{"formula": "PdTe2", "sg": "P-3m1", "xc": "LDA", "D(E) averaged from about 0.2 eV below to about 0.2 eV above EF [states/eV per atom]": 0.476, "average Fermi velocity [10⁵ m/s]": 6.748}
{"formula": "Sc2RuPt", "sg": "P4/mmm", "xc": "LDA", "D(E) averaged from about 0.2 eV below to about 0.2 eV above EF [states/eV per atom]": 0.260}
{"formula": "Y2Ni2Ga", "sg": "Immm", "xc": "OFR2", "D(E) averaged from about 0.2 eV below to about 0.2 eV above EF [states/eV per atom]": 0.692}
{"formula": "La2Pd2SnAs", "sg": "P-6m2", "case": "on the lattice of La2Pd2GeAs", "xc": "vdW-DF3-opt2", "D(E) averaged from about 0.2 eV below to about 0.2 eV above EF [states/eV per atom]": 0.482}